First-principles data

initially clean W(110) after adsorption of 7.1 H atoms per nm², lateral cell area of 0.85 nm²
functional: r2SCAN+rVV10
mean Bader charge per added hydrogen atom bonded to 3 W: -0.49 e
d_H-W (avg.), added H bound to 3 W: 1.993 Å

bare Si(100), with buckled dimers (p(2×2)), Br atom (in Br3Ti; bonded to Ti) of reacted TiBr4 (split into Br3Ti (on Si) and Br (on Si)), coverage 0.85 per nm²
functional: r2SCAN ΔSCF on r2SCAN+rVV10 geometries
remark: its lab check passed, but had no case like this; other products may be lower; less sure, as electrons probably drifted into a level that the hole pulls down
Br 3d5/2 binding energy (referenced to the vacuum level of the adsorbate-free surface, calibrated to one measured line): 73.96 eV

amorphous Al2O3 with 7.2 OH per nm², MoO2Cl2 adsorbed on a full inhibitor layer of isopropanol (bound by iPrOH + OH* → C3H7O* + H2O; 3.6 per nm²), 1.11 nm² cell
functional: optB88-vdW//r2SCAN+rVV10
remark: not checked against measurements; one patch of a glass that a learned potential made; the slab has a lower form
adsorption energy for molecular (undissociated) adsorption, negative if favorable: -0.58 eV

Co(CH3N(CH2)CH2CH2N(CH3)CH3)Cl2 adsorbed on a (111)-oriented, silicon-terminated CoSi2 substrate
functional: rev-vdW-DF2
Bader net charge Q_ads: -1.47 e
adsorbate-induced work function change, one adsorbate per 1.49 nm²: -1.16 eV
highest harmonic wavenumber of the adsorbate: 3063 1/cm

α-cristobalite SiO2(101) with 4.9 single silanols per nm², etch step (*O)Si(OH)3 + HCOOH(g) → *OH + Si(OCHO)(OH)3(g) (HCOOH breaking the last Si-O back bond; once the site has reacted with 2 H2O), 1.63 nm² cell
functional: r2SCAN+rVV10
remark: this method missed its lab check on barriers
energy barrier from the adsorbed reactants to the transition state: 1.73 eV
TS energy relative to isolated reactants: 0.85 eV
reverse activation energy relative to the adsorbed products: 1.20 eV
overall energy barrier (largest increase from any state to a subsequent one, including desorption): 1.77 eV

CN overlayer on NiSi(010) (mixed Ni/Si termination, b < a < c), simulation cell of 1.16 nm² in the surface plane
functional: rev-vdW-DF2
remark: lies above a mixture of thinner and denser layers in rev-vdW-DF2
work function at an adsorbate density of 8.7 nm⁻²: 7.38 eV
mean Bader charge per adsorbate at 8.7 per nm²: -0.74 e
work function at an adsorbate density of 10.4 nm⁻²: 8.30 eV
mean Bader charge per adsorbate at 10.4 per nm²: -0.67 e

a-InGaZnO4 cooled at a rate of 270 × 10¹² K/s, O atom (bonded to 1 In, 1 Ga and 1 Zn; 3.90 Å from the defect) at interstitial H (charge +1; as a hydroxyl; nearest metals Zn at 2.5 Å, Ga at 2.6 Å, In at 2.6 Å, Zn at 2.9 Å and In at 3.1 Å)
functional: HSE06 on r2SCAN geometries
remark: such values missed their lab check; a learned potential made the glass
¹⁷O quadrupolar coupling constant C_Q: 5.05 MHz

the reaction acac* + N2H4* → Hacac* + NH2NH* on Ir(211), Hacac: acetylacetone (enol), acac: acetylacetonate
functional: optB88-vdW//rev-vdW-DF2
remark: not checked against measurements
energy change of the surface reaction, each species adsorbed on its own: 0.10 eV

the gas-phase reaction Nb(OMe)5 + NH3 → Nb(NH2)(OMe)4 + MeOH
functional: transition-state theory on ωB97M(2)//PBE0-D3(BJ)
remark: not checked against measurements; the saddle lies below the separated products; the barrier from the reactants' complex may be much higher
lg(k′/s⁻¹) at 200 °C and 100 Pa coreactant partial pressure, pseudo-first-order: -0.3
lg(k′/s⁻¹) at 300 °C and 100 Pa coreactant partial pressure, pseudo-first-order: 0.1
lg(k′/s⁻¹) at 400 °C and 100 Pa coreactant partial pressure, pseudo-first-order: 0.4

oxygen-vacancy–fluorine complex near the interface of an amorphous Al2O3 film on amorphous In3GaZn2O8, at a depth of 1.3 Å in amorphous In3GaZn2O8 from interface 1
functional: HSE06 hybrid DFT
remark: one site in one model; a nearby site is lower; a lower state of another sort isn't counted; a lower structure may be missing; not checked against measurements
energy released on binding a free F atom, with the Fermi level at the valence-band maximum of amorphous In3GaZn2O8: 2.73 eV
energy gain on capture of a free F atom (positive if bound), Fermi level at the centre of the a-In3GaZn2O8 gap: 3.87 eV
E_b(F) at E_F = E_C of a-In3GaZn2O8 (vs. free F atom, E_b > 0 means bound): 5.00 eV

TiN(001)/a-Al2O3/TiN(001) stack, Al atom (bonded to 4 O at 1.74 to 1.78 Å; 4.9 Å into the amorphous Al2O3 from the electrode's outer plane) in a stack
functional: LAK ΔSCF on r2SCAN geometries
remark: atoms' shifts narrowly missed their lab check; one small model of the interface; the stack has a lower, rebuilt form; the oxide's binding energies are probably too high
Al 2p core-level binding energy referenced to E_F and calibrated against one experimental peak: 75.81 eV

clean cobalt (0001) surface, reaction Ru(tmm)(CO)3 → C7H5O3Ru* + H* (by C-H scission; Ru(tmm)(CO)3 = tricarbonyl(trimethylenemethane)ruthenium) at a full inhibitor layer of aniline (bound by aniline → C6H6N* + ½ H2; 2.0 per nm²), in-plane cell area 1.47 nm², pressure of the gas 10 Pa
functional: transition-state theory on r2SCAN+rVV10
remark: not checked against measurements; from a constrained structure, not a true saddle; the inhibitors move aside, over an unknown barrier; the top may be a constrained point on the way into the layer; with estimated vibrations
activation energy of the reaction from the adsorbed state, from the local Arrhenius slope at 250 °C: 0.73 eV
log10 A (s⁻¹), reaction from the adsorbed state, 250 °C: 12.1
log10 of the rate constant from the adsorbed state in s⁻¹ at 250 °C: 5.0
log10 of the back-reaction rate constant in s⁻¹ at 250 °C: -7.4
log10 of the reactive uptake coefficient at 250 °C: -7.1

Mg at the Σ11 (113)[1-10] symmetric tilt grain boundary in fcc Cu, substituting for Cu, 4.72 solute atoms per nm²
functional: LAK + Landauer transport
remark: the same calculation in r2SCAN missed its lab check on pure metals' clean boundaries; may not be converged
Δγ_GB (specific resistance change from the clean GB): 0.0477 fΩ m²
area-normalized resistance: 0.115 fΩ m²
mean electron reflectance: 11.5 %
area-normalized Landauer conductance: 1.002 ×10¹⁵ S/m²

the aqueous oxidation of the Si-Si bond of Si(OH)3-SiH3 (a cluster model of silicon) by HO2⁻, 2 further explicit waters, etchant at 1 mol/L, multistep oxidation
functional: PBE0-D3(BJ)/SMD//B3LYP-D4
remark: this method missed its lab check
ΔG of the reactant complex vs. separated reactants (25 °C): -12.4 kJ/mol
G(TS1) − G(separated reactants) for Si–O formation at 25 °C: 18.6 kJ/mol
Gibbs energy of the addition intermediate at 25 °C measured from the isolated reactants: 8.5 kJ/mol
Gibbs free energy change from the separate reactants to transition state 2 (Si–O bond formation, Si–Si and O–O bond rupture, H transfer) at 25 °C: 16.0 kJ/mol
Gibbs free energy change from the separated reactants to the product complex at 25 °C: -532.1 kJ/mol

unsupported (100) nanosheet comprising 6 cationic layers of orthorhombic Pca21-ZrO2, polar axis c, 1×2 cell, bare, doped with 1 Ti for Zr per 51 Å² cell, dopants in the middle layers
functional: r2SCAN+rVV10
remark: not checked against measurements; includes the doped film's leaving its phase
effective coordination number averaged over Ti sites: 5.1
average Ti bond length: 1.940 Å
average Bader effective charge of Ti: 2.33 e
mean bond-vector change far from the dopant atoms: 0.35 Å

N_O in a-Ga2O3, O site, originally CN = 3 with r(O–Ga) = 1.82, 1.87, 2.16 Å
functional: HISS
remark: a learned potential made the glass; not checked against measurements, and a related check on crystals missed; a single hole may be bound too weakly; one site in one model
U_eff: -0.08 eV

SiCl3F on the Si-terminated (111) surface of C54-phase TiSi2
functional: r2SCAN+rVV10//rev-vdW-DF2
remark: the same calculation in rev-vdW-DF2 missed its lab check
chemisorption or physisorption energy (negative if bound): -0.37 eV
formation energy relative to HF(g), SiH4(g), HCl(g) and H2(g): -4.24 eV

cubic CdRuLa4 in F-43m, r2SCAN-optimized geometry
functional: PBEsol + Boltzmann transport with a constant mean free path
remark: the same calculation in r2SCAN missed its lab check
n_H(295 K) from the magnitude of the mean Hall coefficient: 2.03 ×10²² cm⁻³
Hall mobility at 295 K normalized to a 1 nm mean free path: 0.731 cm²/(V s)

interstitial H in amorphous In-Zn-O with an In/Zn atomic ratio of 1/3
functional: HSE06 hybrid DFT
remark: a learned potential made the glass; probably too shallow; leaves out levels buried in the valence band; some of its traps are shallow in r2SCAN, and may ionise in a larger cell
std. dev. over sites of the occupied H KS level, charge -1: 0.23 eV

V_O-2H complex in a-InGaO with In:Ga = 2:1
functional: HSE06 hybrid DFT
remark: a learned potential made the glass; not checked against measurements; only 4 of 8 sites gave a value
reaction energy per H for filling the vacancy with H from H2(g), standard deviation over sites (q = 0 empty, q = 0 filled, E_F at CBM): 0.21 eV
reaction energy per H for filling the vacancy with H from H2(g), standard deviation over sites (q = +2 empty, q = 0 filled, E_F at CBM): 0.19 eV

CH2CC/NbSi2(10-12) (Si-terminated)
functional: rev-vdW-DF2
remark: this method missed its lab check
reaction energy of formation from gaseous CH4 and gaseous H2: 3.25 eV

Co at the Ru(0001)/Ti(0001) coincidence interface, 1.01 nm² of interface per solute atom, supercell with 16:13 surface cells, rotation angle 13.9°, in-plane strains in Ti of 2.2% and 2.2%
functional: r2SCAN meta-GGA
remark: not checked against measurements; an idealized interface, with no sites tried inside the Ti; the conductor would break within itself first
free-surface segregation energy E_seg (substitutional site in bulk Ru → Ti fracture surface, negative if bound): 0.00 eV

reaction TaH2(Cp)* → TaH(Cp)* + H* on Si-terminated TaSi2(10-12)
functional: harmonic transition-state theory on r2SCAN+rVV10//rev-vdW-DF2
remark: the same calculation in rev-vdW-DF2 missed its lab check on barriers
common logarithm of the rate constant of the back reaction in s⁻¹ per site, at 300 °C and unit coverages: 9.6

W substituting for Al at the Σ3 (111)[1-10] symmetric tilt grain boundary in CsCl-type RuAl, one solute atom per 0.62 nm²
functional: r2SCAN meta-GGA
remark: not checked against measurements
solute binding energy at the most stable site relative to a substitutional site in bulk RuAl, negative if bound: 0.69 eV

zinc-blende InSb, interstitial zinc atom
functional: r2SCAN+rVV10
zinc Bader net charge at a total defect charge of +2: 0.37 e

Mg2Ni3P in R-3m, averaged over orientations, single crystal with fully diffuse surfaces
functional: RPBE + a Boltzmann size-effect model
remark: not checked against measurements; its bulk resistivity comes from a calculation that missed its lab check
resistivity at 295 K for a film thickness of 5 nm: 37.2 μΩ·cm
resistivity at 295 K for a film thickness of 10 nm: 30.1 μΩ·cm
resistivity at 295 K for a film thickness of 20 nm: 26.4 μΩ·cm
resistivity at 295 K for a film thickness of 50 nm: 24.4 μΩ·cm

monoclinic HfO2, complex of oxygen-site nitrogen and hafnium-site aluminum, charge +1, spin 1/2, on the O site with 3 Hf at a mean 2.08 Å, about C1 symmetry, nucleus: O with 3 Hf at 2.05 to 2.13 Å, 2.64 Å from the atom with the most spin
functional: r2SCAN on HSE06 geometries
remark: this charge is never the stable one; the sign means little, as η is near 1
¹⁷O quadrupole coupling constant: -0.74 MHz

Ti(NH2)3⁻ + NH2 channel of dissociative attachment to Ti(NH2)4 in the gas phase
functional: CCSD(T)//ωB97X-D3(BJ)
remark: not checked against measurements; a ground state's spin is unsure
thermodynamic threshold energy at 0 K: 3.86 eV

zincite (ZnO), oxygen-site nitrogen, charge +1, spin 1, about C1 symmetry, nucleus: O with 4 Zn at 1.92 to 2.00 Å, 3.18 Å from the atom with the most spin
functional: PBEsol on HSE06 geometries
remark: this charge is never the stable one
¹⁷O Fermi contact term: -2.43 MHz
oxygen-17 anisotropic hyperfine constant b, defined by A∥ = a + 2b: -4.47 MHz
¹⁷O quadrupole coupling constant: -0.66 MHz
net spin within the atom's Voronoi cell: 0.054 electrons

single Ta atom on freestanding pristine monolayer 1T-TiS2
functional: r2SCAN+rVV10
remark: this method missed its lab check
transition-state energy for penetration relative to the free atom: -5.72 eV
energy of the penetration transition state referenced to bulk Ta: 2.59 eV

polar Pca2₁ Hf0.5Zr0.5O2 containing Sr on 3.12% of cation sites together with compensating O-site vacancies on 1.56% of O sites, (001) film, ε_xx = ε_yy = -3%, single SQS cell (Zr16Hf15SrO63)
functional: r2SCAN+rVV10
effective coordination number (ECN) of O: 3.4
average bond length of O: 2.112 Å

gaseous CrO(OH)⁺, cation of: hydroxooxochromium
functional: ωB97M-V//ωB97X-D3(BJ)
multiplicity of the most stable spin state: 3